| compound | system | functional | remark | minimum barrier for a single hop converting M–H to hydroxyl, q = +1 [eV] |
|---|---|---|---|---|
| substitutional H on an O site (H_O) in amorphous InGaZnO4 quenched at 270 K/ps | average of 3 sites, each surrounded by 2 In + 1 Ga | DFT-HSE06 | a learned potential made the glass; not checked against measurements; in r2SCAN it would probably ionise first at some sites | 1.37 |